At the r²SCAN level, Pt19Ag6Au5B4 (Pm) shows an average volume per atom of 15 Å3/atom.
According to r²SCAN, ThCuAl (P63/mmc) has an average volume per atom of 22 Å3/atom.
According to r²SCAN, trigonal intermetallic Co2Ni (P-3m1, trigonal) has an average volume per atom of 11 Å3/atom.
According to r²SCAN, rhombohedral As5Lu3O12 (R3, rhombohedral) has an average volume per atom of 14 Å3/atom.
At the r2SCANh level, Y8AgIn7O24 (P-1) shows an average volume per atom of 13 Å3/atom.
At the r²SCAN level, monoclinic Cu2GeMgO4 (Pc, monoclinic) shows an average volume per atom of 12 Å3/atom.
According to r²SCAN, Ba6Y6RhPd24Zn8 (Amm2) has an average volume per atom of 20 Å3/atom.
According to r²SCAN, ScHf2Ti3N6 (C2/m) has an average volume per atom of 10 Å3/atom.
According to HSE06, triclinic La4RuW5O24 (lanthanum ruthenium tungsten oxide) (P1, triclinic) has an average volume per atom of 15 Å3/atom.
According to r²SCAN, AcNiGa (P4/nmm) has an average volume per atom of 23 Å3/atom.
According to r²SCAN, tetragonal Ba2NiO4 (barium nickel oxide) (I4/mmm, tetragonal) has an average volume per atom of 15 Å3/atom.
At the r²SCAN level, tetragonal As2CsGe6La3Ni8 (P4/mmm, tetragonal) shows an average volume per atom of 19 Å3/atom.
According to r²SCAN, rhombohedral CuIrO2 (copper iridium oxide) (R-3m, rhombohedral) has an average volume per atom of 12 Å3/atom.
At the r²SCAN level, rhombohedral CaAg3Nb11O30 (calcium silver niobium oxide) (R3, rhombohedral) shows an average volume per atom of 12 Å3/atom.
According to r²SCAN, monoclinic CrO25Si11 (C2, monoclinic) has an average volume per atom of 15 Å3/atom.
At the r²SCAN level, trigonal Mg2Hf5B8 (magnesium hafnium boride) (P-3m1, trigonal) shows an average volume per atom of 12 Å3/atom.
According to r2SCAN+rVV10, Sr3SnS4 (Pmmm) has an average volume per atom of 27 Å3/atom.
According to r²SCAN, tetragonal AsMg3N (I4/mcm, tetragonal) has an average volume per atom of 15 Å3/atom.
At the r²SCAN level, triclinic Pd4PbP8 (palladium lead phosphide) (P-1, triclinic) shows an average volume per atom of 19 Å3/atom.
According to r2SCAN+rVV10, HfWSe4Cl2 (C2) has an average volume per atom of 24 Å3/atom.
According to r²SCAN, orthorhombic ZrZnAs2 (zirconium zinc arsenide) (Pmmn, orthorhombic) has an average volume per atom of 19 Å3/atom.
According to r²SCAN, orthorhombic intermetallic Sr2Pt2Al (Ibam, orthorhombic) has an average volume per atom of 27 Å3/atom.
At the r2SCAN+rVV10 level, monoclinic HfS8Si3 (P21, monoclinic) shows an average volume per atom of 23 Å3/atom.
At the r2SCANh level, orthorhombic Ba2BiVO6 (barium bismuth vanadium oxide) (Cmc21, orthorhombic) shows an average volume per atom of 19 Å3/atom.
At the r²SCAN level, tetragonal SrZnGaO (strontium zinc gallium oxide) (P4/nmm, tetragonal) shows an average volume per atom of 18 Å3/atom.
According to r²SCAN, orthorhombic Zr3Re10N20 (zirconium rhenium nitride) (Pnnm, orthorhombic) has an average volume per atom of 12 Å3/atom.
According to r²SCAN, Zr6Pd16Zn7 (Fm-3m) has an average volume per atom of 16 Å3/atom.
According to r²SCAN, Zn2Sn2As3N (C2) has an average volume per atom of 22 Å3/atom.
According to r²SCAN, rhombohedral Al2AsIr3KNiPdSbZr2 (R3m, rhombohedral) has an average volume per atom of 19 Å3/atom.
At the r2SCAN+rVV10 level, orthorhombic intermetallic CuBi (Pmma, orthorhombic) shows an average volume per atom of 22 Å3/atom.
At the r²SCAN level, orthorhombic intermetallic TaW2Mo (Immm, orthorhombic) shows an average volume per atom of 16 Å3/atom.
According to r²SCAN, cubic intermetallic Ir15Ga16 (Fm-3m, cubic) has an average volume per atom of 14 Å3/atom.